Simulation summary

alpha-cristobalite SiO2 (101) surface carrying 4.9 × 10¹⁴ single silanols/cm², band of the symmetric C-H stretch of CH3 bonded to C (one mode per cell) at the reacting site before the step O-Ru(EtCp)* + N2H4 → O-Ru(NHNH2)* + EtCpH (earlier: Ru(EtCp)(dmpd) binds at O-H and loses dmpd as Hdmpd; dmpd = 2,4-dimethylpentadienyl), 1.6 nm² surface cell; r²SCAN+rVV10 (remark: not checked against measurements); absolute IR intensity A per cell (E-field perpendicular to the surface): 1.4 km/mol